Simulation summary

## ordered Al<sub>0.5</sub>Ga<sub>0.5</sub>As(010) surface (Cm), film 4.0 angstroms in thickness
LDA results
electron affinity: 4.0 eV

## monoclinic Bi2Sb2STeSe4 (Pm), freestanding sheet, thickness 1 layer
PBE+D3(BJ) results
remark: doubtful
electron affinity: 5.0 eV

## orthorhombic MgSiN2 (Pna21), (010) surface, 6.5 Å film
PBE results
electron affinity: 2.8 eV

## ordered GeS<sub>0.5</sub>Se<sub>0.5</sub> (Pmc2<sub>1</sub>), two-dimensional (2D) nanosheet, 1 ML
HSE06@PBE results
electron affinity: 3.1 eV

## rutile TiO<sub>2</sub>(100) surface (P4<sub>2</sub>/mnm), film 6.9 angstroms in thickness
LDA results
electron affinity: 5.8 eV
observed: TiO2 (rutile, P42/mnm): electron affinity 4 eV (single crystal, vacuum-reduced n-type, derived using Au work function 4.9 eV, Au Schottky barrier height)

## Ga<sub>5</sub>AlSe<sub>3</sub>S<sub>3</sub>, neutral Se<sub>Ga</sub> defect (next to 1 Al, 2 S and 1 Se) in a sheet, 36-atom host supercell
PBE results
remark: doubtful
electron affinity: 5.5 eV

## Sb<sub>2</sub>Te<sub>3</sub> (R-3m), two-dimensional (2D) nanosheet, 1 ML
PBE+D3 results
electron affinity: 3.3 eV

## Li<sub>2</sub>Na<sub>2</sub>TeSe(11-20) surface (R3m), film 4.7 angstroms in thickness
PBEsol+D3(BJ) results
electron affinity: 2.0 eV

## BiSbSe<sub>3</sub> (R3m), two-dimensional (2D) nanosheet, 2L
HSE06 results
remark: doubtful
electron affinity: 4.9 eV

## BiSb<sub>3</sub>Te<sub>6</sub>, neutral v<sub>Te</sub> defect (site 6 of 6) in a sheet, 20-atom host supercell
PBEsol results
remark: doubtful
electron affinity: 4.3 eV

## InBP<sub>2</sub>(11-20) surface (R3m), film 5.4 angstroms in thickness
PBEsol+D3(BJ) results
electron affinity: 4.0 eV

## CrSnTe<sub>3</sub>, two-dimensional (2D) nanosheet
revTPSS results
electron affinity: 4.6 eV